The (11-20) face of ordered Cd<sub>0.5</sub>Hg<sub>0.5</sub>Se in P3m1, No. 156 (4.4 Å film) was studied in MACE-MPA-0+D3(BJ) (machine-learned potential), where its surface energy γ equals 0.3 J m-2.
The (100) face of ordered PtGe<sub>0.5</sub>Si<sub>0.5</sub> in Pmma, No. 51 (7.4 Å film) was studied in PBEsol, where its surface energy γ equals 0.9 J m-2.
The (11-20) surface of Al2NP in R3m (8.6 Å film) was studied in rSCAN (remark: doubtful: it includes the strain energy of another functional's geometry), where its surface energy γ equals 0.5 J m-2.
The (100) face of W<sub>2</sub>TaSi<sub>6</sub> in C2/m, No. 12 (4.0 Å film) was studied in PBEsol, where its surface energy γ equals 2.3 J m-2.
Within PW91, the (110) surface of TiNbGa2 in Pmmm (9.1 Å film) (remark: doubtful: it includes the strain energy of another functional's geometry) is found to have a surface energy γ of 1.3 J m-2.
Within SevenNet-0 (machine-learned potential), the (11-20) surface of akimotoite (MgSiO3) in R-3 (7.1 Å film) is found to have a surface energy γ of 1.3 J m-2.
The (0001) surface of CaMg2Sb2 in P-3m1 (7.5 Å film) was studied in PBE (remark: doubtful: it includes the strain energy of another functional's geometry), where its surface energy γ equals 0.6 J m-2.
The (11-20) face of ordered In<sub>0.4</sub>Ga<sub>0.6</sub>P in R3m, No. 160 (4.0 Å film) was studied in LDA (remark: doubtful: it includes the strain energy of another functional's geometry), where its surface energy γ equals 0.7 J m-2.